First-principles data

rutile GeO2, technetium on the germanium site, charge +1, spin 1, about C2h symmetry / r2SCAN on HSE06 geometries (remark: the ground state is unsure) / summed spin population Σρ(Ge) 0.07 electrons / summed spin population Σρ(O) 0.39 electrons / summed spin population Σρ(Tc) 1.54 electrons
diamond-cubic Ge [Fd-3m], Ta on Ge's site, at the measured lattice, charge -1, spin 1, about Td symmetry / hybrid DFT (HSE06) / summed spin population Σρ(Ge) 0.56 electrons / summed spin population Σρ(Ta) 1.44 electrons
cubic Y2O3, nitrogen on the oxygen site next to germanium on the yttrium site, charge +3, spin 1/2, on the Y site with 6 O at a mean 2.28 Å, about C1 symmetry / DD-PBE0 on HSE06 geometries / summed spin population Σρ(Ge) -0.01 electrons / summed spin population Σρ(N) 0.72 electrons / summed spin population Σρ(O) 0.27 electrons / summed spin population Σρ(Y) 0.01 electrons